Simulation summary

SrSnS2 (space group R-3m) | DFT (LDA) | calculated energy band gap: 1.18 eV
SrAg2Se2 (space group P-3m1), on the lattice of SrAg2S2 | DFT (r2SCAN) | calculated energy band gap: 1.12 eV